compound  symmetry  system  functional  remark  result
Sc₅GeS₄(001)  I4/m, no. 87  10.4-Å-thick slab  r2SCAN+D3(BJ)-ATM  -  N(E) within ~0.2 eV of E_F 0.379 states/eV per atom
Zr₂WVC₄  -  (112̄0) slab, roughly 8 Å in thickness, outermost Zr sites occupied by Hf  r2SCAN meta-GGA  -  N(E) within ~0.2 eV of E_F 0.345 states/eV per atom
CaAg₂Ga(101̄0)  R3̄m, no. 166  5.2-Å-thick slab  r2SCAN+D3(BJ)  doubtful  N(E) within ~0.2 eV of E_F 0.483 states/eV per atom
MoNiAs(101̄0)  P6̄2m, no. 189  15.5-Å-thick slab  r2SCAN meta-GGA  -  N(E) within ~0.2 eV of E_F 0.699 states/eV per atom
VW(111)  Fd3̄m, no. 227  14.1-Å-thick slab  r2SCAN meta-GGA  -  N(E) within ~0.2 eV of E_F 0.873 states/eV per atom
ScPdNiGa(110)  F4̄3m, no. 216  8.7-Å-thick slab  DFT (PBEsol)  -  N(E) within ~0.2 eV of E_F 0.601 states/eV per atom
YGe(100)  Pnma, no. 62  3.9-Å-thick slab  r2SCAN meta-GGA  -  N(E) within ~0.2 eV of E_F 1.081 states/eV per atom
ScPdAuZn(110)  F4̄3m, no. 216  6.8-Å-thick slab  HSE06 hybrid DFT  doubtful: the k-mesh, or the interpolation on it, may be too coarse  N(E) within ~0.2 eV of E_F 0.498 states/eV per atom
face-centered cubic palladium(311)  -  5.8-Å-thick slab  DFT (PBEsol)  -  N(E) within ~0.2 eV of E_F 2.127 states/eV per atom
Sc4InGeC2  P-6m2  (11-20) surface, 4.9 Å film  r2SCAN meta-GGA  doubtful  N(E) within ~0.2 eV of E_F 0.299 states/eV per atom
HfCuGe₂(100)  P4/nmm, no. 129  7.5-Å-thick slab  r2SCAN meta-GGA  -  N(E) within ~0.2 eV of E_F 0.573 states/eV per atom
In₃Sn  Pm3̄m, no. 221  -  HSE06 hybrid DFT  doubtful  N(E) within ~0.2 eV of E_F 0.358 states/eV per atom; mean carrier speed at the Fermi energy 12.87 10⁵ m/s
CaAuGa  -  (100) film, about 8 Å thick (on the ordered crystal's own axes), with Sr for the outermost Ca  r2SCAN meta-GGA  -  N(E) within ~0.2 eV of E_F 0.528 states/eV per atom
Zr₄CrZn₃(110)  P4/mmm, no. 123  11.6-Å-thick slab  DFT-LDA  -  N(E) within ~0.2 eV of E_F 0.908 states/eV per atom; electron spin polarization in an energy window around E_F -8.22 %; largest atomic spin magnetic moment 1.833 μB
Ti₂TaSi₆  C222, no. 21  -  r2SCAN+SOC  -  N(E) within ~0.2 eV of E_F 0.277 states/eV per atom
La2IrPd  P4/mmm  (110) surface, 5.0 Å film  HSEsol  doubtful  N(E) within ~0.2 eV of E_F 0.442 states/eV per atom
PtNi₂Cu₃(112̄0)  P6̄m2, no. 187  7.7-Å-thick slab  r2SCAN meta-GGA  -  N(E) within ~0.2 eV of E_F 0.723 states/eV per atom; electron spin polarization in an energy window around E_F -46.36 %; largest atomic spin magnetic moment 0.765 μB
VPdTe₄  Cm, no. 8  2D sheet, 1-layer  r2SCAN+D3(BJ)  -  N(E) within ~0.2 eV of E_F 0.302 states/eV per atom; electron spin polarization in an energy window around E_F -13.36 %; largest atomic spin magnetic moment 1.483 μB
La₆ZnBi₂(101̄0)  P6̄2m, no. 189  15.0-Å-thick slab  r2SCAN meta-GGA  -  N(E) within ~0.2 eV of E_F 1.454 states/eV per atom
TiNb₂C(101̄0)  P6₃/mmc, no. 194  10.6-Å-thick slab  r2SCAN+SOC  -  N(E) within ~0.2 eV of E_F 1.058 states/eV per atom
PdIn₂(111)  Fm3̄m, no. 225  7.3-Å-thick slab  HSE06 hybrid DFT  doubtful  N(E) within ~0.2 eV of E_F 0.392 states/eV per atom
TaFeTe₂  P3m1, no. 156  2D sheet, 2-layer  PBEsol+SOC  -  N(E) within ~0.2 eV of E_F 0.551 states/eV per atom; largest atomic spin magnetic moment 0.855 μB; maximum absolute site-resolved orbital moment m_orb 0.030 μB
MgIrP(100)  Pnma, no. 62  9.5-Å-thick slab  MGGAC  -  N(E) within ~0.2 eV of E_F 0.352 states/eV per atom
L12 TaRh₃(111)  -  8.9-Å-thick slab  optPBE-vdW  -  N(E) within ~0.2 eV of E_F 1.039 states/eV per atom
VRh₄Pt₄  I4/mmm, no. 139  -  DFT (PBEsol)  -  N(E) within ~0.2 eV of E_F 0.862 states/eV per atom
VW₂(001)  I4/mmm, no. 139  9.2-Å-thick slab  DFT-LDA  -  N(E) within ~0.2 eV of E_F 1.533 states/eV per atom
TiNiSb  F-43m  (110) surface, 10.4 Å film  r2SCAN meta-GGA  -  N(E) within ~0.2 eV of E_F 0.578 states/eV per atom
ZrIn₃  -  (100) slab, roughly 11 Å in thickness, outermost In sites occupied by Pb  HSE06 hybrid DFT  -  N(E) within ~0.2 eV of E_F 0.422 states/eV per atom
BaAu₄As₂(100)  C2/m, no. 12  12.0-Å-thick slab  r2SCAN meta-GGA  -  N(E) within ~0.2 eV of E_F 0.180 states/eV per atom
Sr₂LaF₈(001)  Immm, no. 71  18.2-Å-thick slab  r2SCAN+SOC  -  N(E) within ~0.2 eV of E_F 0.662 states/eV per atom
Zr₃TiRh₄  P4/mmm, no. 123  -  TM  -  N(E) within ~0.2 eV of E_F 1.088 states/eV per atom
ZrTiAg  -  (100) slab, roughly 9 Å in thickness, outermost Ag sites occupied by Hg  DFT-LDA  -  N(E) within ~0.2 eV of E_F 1.133 states/eV per atom; electron spin polarization in an energy window around E_F 9.25 %; largest atomic spin magnetic moment 0.662 μB